TiTa2Fe3 (P4/mmm), neutral Ti vacancy, 24-atom cell, from the pure elements | r2SCAN+rVV10 (remark: doubtful) | defect formation energy: 4.50 eV
VMoSi (P-62m, No. 189), (10-10) surface plane, slab thickness = 11.5 Å | r2SCAN | mean distance to the nearest neighbour: 2.459 Å | distance between the film's outermost nuclei: 9.812 Å | shortest distance between two atoms: 2.349 Å
CuPSe (Pnma), (001) surface, 8.0 Å film | r2SCAN+SOC | work function: 5.18 eV
MgScPt (Pnma, No. 62), (001) surface plane, slab thickness = 16.5 Å | HISS | calculated band gap: 0.00 eV
HfPdNiAl (P-6m2, No. 187), neutral Ni-on-Pd antisite defect (Ni_Pd), 32-atom cell, chemical potentials of the pure elements | LDA (remark: doubtful: it includes the strain energy of another functional's geometry) | defect formation energy: 0.55 eV
Ba3NiO4 (R-3c, No. 167), Zn substituting for Ni (Zn_Ni), substituted fraction x = 1/4 | r2SCAN+rVV10 (remark: doubtful: it includes the strain energy of another functional's geometry) | substitution energy: -1.11 eV
CdSnPSb (Cc, No. 9), Ag substituting for Cd (Ag_Cd), Ag doping level: 10% | HSE06 | calculated widest gap near the Fermi level: 0.484 eV | calculated gap between filled and empty levels: 0.000 eV
Nb2Co2In (P4/mbm, No. 127), (100) surface plane, slab thickness = 7.0 Å | r2SCAN | surface energy: 2.25 J/m²
Ba2PI (R-3m, No. 166) | r2SCAN (remark: doubtful) | hole mass (harmonic mean over directions): 1.834 m_e
Cd5B3O9F (Cm), neutral O vacancy (site 1 of 5), 36-atom cell, from the pure elements | r2SCAN | defect formation energy: 4.75 eV
MgSnPAs (I212121, No. 24), S substituting for As (S_As), substituted fraction x = 1/8 | r2SCAN | lattice constant a: 5.897 Å | lattice constant b: 6.031 Å | lattice constant c: 11.80 Å | mean distance from the doped site to its 4 nearest neighbours: 2.591 Å | change in volume per atom: -0.219 %
MoPt3Cu2 (P4/mmm, No. 123), (101) surface plane, slab thickness = 10.7 Å | HSE06 | calculated band gap: 0.00 eV
Ca2Rh2Fe2AsP3 (C2, No. 5) | SevenNet-l3i5 (machine-learned potential) | energy of formation: -0.84 eV per atom
CdAlSbS (R3m, No. 160), (11-20) surface plane, slab thickness = 10.6 Å | rev-vdW-DF2 | calculated band gap: 1.03 eV
Pt2NiAgCu8 (P2/m, No. 10), neutral missing Cu atom (V_Cu) (site 5 of 5), 24-atom cell, chemical potentials of the pure elements | HSE06 (remark: doubtful: it includes the strain energy of another functional's geometry) | defect formation energy: 1.41 eV
MoPd9Ag2 (P4/mmm, No. 123), neutral missing Pd atom (V_Pd) (site 2 of 4), 24-atom cell, chemical potentials of the pure elements | optB88-vdW (remark: doubtful: it includes the strain energy of another functional's geometry) | defect formation energy: 1.03 eV